{"formula": "layered perovskite distrontium titanate", "xc": "r2SCAN, with faces that PET-OMat relaxed and DFT didn't", "nanoparticle formation energy at a size of 5 nm, from slabs relaxed only with a machine-learned interatomic potential [eV atom⁻¹]": -3.271}